{"formula": "amorphous InGaZnO4", "case": "In atom (bonded to 5 O; 3.49 Å from the defect) at interstitial H (charge -1; as a hydroxyl; nearest metals Zn at 2.6 Å, Zn at 2.7 Å, In at 2.7 Å, Ga at 3.1 Å and Ga at 3.3 Å)", "xc": "HSE06 on r²SCAN geometries", "remark": "such values missed their lab check, which had only other elements; a learned potential made the glass; metals trap two of the electrons, and in HSE06 such forms are almost never as stable as charge +1; includes a lasting rearrangement of the glass", "quadrupole coupling C_Q of ¹¹⁵In [MHz]": -246}
{"formula": "alpha-Si3N4", "sg": "P31c", "case": "As on Si's site, on the 6c site with 4 N neighbours at a mean 1.74 Å, in the growth that favours it most, with chemical potentials relative to the elements of 0 eV for As and -1.6 eV for Si", "xc": "r²SCAN with HSE06 band edges", "remark": "not checked against measurements", "formation energy with Fermi level at valence band top (charge +1) [eV]": 0.86, "formation energy with Fermi level at valence band top (charge 0) [eV]": 4.71, "formation energy with Fermi level at valence band top (charge -1) [eV]": 7.69, "formation energy with Fermi level at valence band top (charge -2) [eV]": 12.92, "formation energy with Fermi level in mid gap [eV]": 3.93}
{"formula": "uncovered (110) face of molybdenum", "case": "C atom (in CH3O; bonded to 3 H and O) of reacted Si(nPr)(OMe)3 (split into C5H13O2Si (on Mo) and CH3O (on Mo)), coverage 0.65 per nm²", "xc": "r²SCAN ΔSCF on r²SCAN+rVV10 geometries", "remark": "not checked against measurements; other products may be lower", "core-level C 1s binding-energy shift (relative to C bonded to 3 H and O in gaseous Si(nPr)(OMe)3, after adding the adsorbate-free surface's work function) [eV]": -1.30, "initial-state part of the C 1s shift (relative to C bonded to 3 H and O in gaseous Si(nPr)(OMe)3, after adding the adsorbate-free surface's work function) [eV]": 1.30, "final-state (screening) part of the C 1s shift (relative to C bonded to 3 H and O in gaseous Si(nPr)(OMe)3, after adding the adsorbate-free surface's work function) [eV]": -2.60}
{"formula": "P-doped 3C-SiC (F-43m) with 3.7% of the C sites substituted (1.8×10²¹ cm⁻³)", "case": "periodic array of neutral dopants, at the undoped r2SCAN lattice, no spin-orbit coupling", "xc": "HSE06 on r²SCAN geometries", "remark": "not checked against measurements", "Fermi level above the conduction band edge (undoped host with as many electrons in rigid bands) [eV]": 0.728, "density of states at the Fermi level (undoped host with as many electrons in rigid bands) [per eV per cm³]": 4.2e+21}
{"formula": "Au", "sg": "Fm-3m", "case": "free-standing 1.24 nm thick (100) film, 6 atomic layers, 300 K, current along [011]", "xc": "RPBE on rescaled r²SCAN geometries", "remark": "not checked against measurements", "ballistic conductance per width (Fermi level shifted by -0.2 eV) [G₀/nm]": 13.1, "ballistic conductance per width (Fermi level shifted by -0.1 eV) [G₀/nm]": 13.2, "ballistic conductance per width (Fermi level shifted by +0.1 eV) [G₀/nm]": 13.5, "ballistic conductance per width (Fermi level shifted by +0.2 eV) [G₀/nm]": 13.7}
{"formula": "β-gallium sesquioxide", "sg": "C2/m", "case": "Be–C complex (BeGa–CO), charge +3, at a 6-fold site of Ga and a 4-fold site of O, C1 but nearly Cs symmetry", "xc": "PBEsol at r²SCAN's lattice", "mean distance from C to 2 O neighbours (for the defect's C) [Å]": 1.289, "bond length Be-O (the shortest at the defect) [Å]": 1.572}
{"formula": "ε-zirconium(II) hydride", "sg": "I4/mmm", "case": "r2SCAN structure", "xc": "r²SCAN + Boltzmann transport with a constant relaxation time", "remark": "this method missed its lab check on Hall coefficients for a constant mean free path", "ordinary weak-field Hall coefficient at 295 K (negative if electron-like) (field along a) [×10⁻¹⁰ m³/C]": -4.52, "ordinary weak-field Hall coefficient at 295 K (negative if electron-like) (field along c) [×10⁻¹⁰ m³/C]": -12.1, "ordinary weak-field Hall coefficient at 295 K (negative if electron-like) (averaged over directions) [×10⁻¹⁰ m³/C]": -7.03}
{"formula": "elemental rhodium", "sg": "Fm-3m", "case": "Os_Rh at the 60° 1/2⟨110⟩ dislocation, Burgers vector 1/2⟨110⟩, line along ⟨110⟩, glide plane (111), one defect per 8.0 Å of line", "xc": "RPBE on PBEsol geometries", "remark": "the same calculation in r2SCAN missed its lab check in other metals; only the best place tried, as it's hardly bound or is repelled", "binding energy to the dislocation (positive if they attract) [eV]": -0.01}